DFT results

| Formula | Space group | Case | Functional | Remark | Result | experiment |
|---|---|---|---|---|---|---|
| CoCuAl2 | - | (110) slab, ca. 10 Å thick | DFT (r2SCAN) | doubtful | spin polarisation near the Fermi level 0.63 % | - |
| tetragonal GdCuAs2 | P4/nmm, #129 | - | DFT (r2SCAN) | doubtful | spin polarisation near the Fermi level 1.07 % | - |
| tetragonal NdNi2Si2 (100) | I4/mmm, #139 | 4.0-Å-thick slab | DFT (PBEsol) | - | spin polarisation near the Fermi level 50.06 %; maximum atom-resolved spin moment 3.120 μB | - |
| cubic manganese disulfide (MnS2) | Pa-3, #205 | - | DFT (PBEsol) | - | spin polarisation near the Fermi level -94.60 %; maximum atom-resolved spin moment 1.097 μB | MnS2 (pyrite, Pa-3): ordered moment 5 μB (for Mn) |
| tetragonal lithium iron(III) oxide (LiFeO2) | I41/amd, #141 | - | DFT (PBEsol) | doubtful | spin polarisation near the Fermi level -30.95 % | - |
| CsCl-type CoFe (110) | - | 5.9-Å-thick slab | DFT (PBEsol) | doubtful | spin polarisation near the Fermi level -60.01 % | - |
| VSn2PtS8 | P2 | sheet, 2 layers | vdW-DF2 | - | spin polarisation near the Fermi level 99.76 %; maximum atom-resolved spin moment 1.049 μB | - |
| fct CoPt (110) | - | 9.4-Å-thick slab | DFT (PBEsol) | doubtful | spin polarisation near the Fermi level -66.69 % | - |
| D03 trimanganese silicide (110) | - | 7.9-Å-thick slab | RPBE | - | spin polarisation near the Fermi level 11.89 % | - |
| tetragonal NiPd | P4mm, #99 | Ag(Pd) center (site 2 of 3), x_Ag = 16.7% | DFT (LDA) | doubtful: the average over energy may be far from the value at the Fermi level itself, and can even change the other way | spin polarisation near the Fermi level -54.88 % | - |
| PdAu | - | (11-20) slab, thickness ≈ 7 Å, indexed as {110} in the underlying cubic cell, Ni substituted for the outermost Pd | DFT (PBE) | - | spin polarisation near the Fermi level -54.53 %; maximum atom-resolved spin moment 0.846 μB | - |
| MoCrSiGe | P21 | (001) surface, 14.5 Å film | DFT (PBE) | - | spin polarisation near the Fermi level 15.11 %; maximum atom-resolved spin moment 1.907 μB | - |
| antifluorite potassium hexabromoosmate | - | Cl(Br) center, site fraction 1/24 | DFT (PBEsol) | - | spin polarisation near the Fermi level -62.57 %; cell spin magnetic moment 8 μB; maximum atom-resolved spin moment 1.295 μB | - |
| cubic MgCuAl4O8 | F-43m, #216 | - | DFT (PBEsol) | doubtful | spin polarisation near the Fermi level -77.10 % | - |
| ordered NiGaS2Br1.5Cl0.5 | - | two-dimensional (2D) nanosheet | DFT (PBEsol) | doubtful | spin polarisation near the Fermi level 5.48 % | - |
| hexagonal Mn3Ir2Al3 | P-6m2, #187 | - | optB88-vdW | doubtful: the average over energy may be far from the value at the Fermi level itself, and can even change the other way | spin polarisation near the Fermi level -16.87 % | - |
| rhombohedral PbFe2ZrO6 | R3, #146 | neutral V(Fe) center (site 2 of 2), calculated in a cell of 30 atoms | DFT (PBE) | not the ground state | spin polarisation near the Fermi level -43.40 %; cell spin magnetic moment 19.99 μB; maximum atom-resolved spin moment 3.560 μB | - |